α-cristobalite SiO2(101) surface with 4.9 single silanol groups per nm², band of the symmetric N-C stretch of CH3 bonded to N (3 modes per cell) at the reacting site after the step O-H* + HfCp(NMe2)3 → O-Hf(NMe2)3* + CpH, 1.6 nm² supercell; rev-vdW-DF2 (remark: not checked against measurements; the product may have lower forms); IR band intensity per simulation cell (electric field along the surface normal) 100 km/mol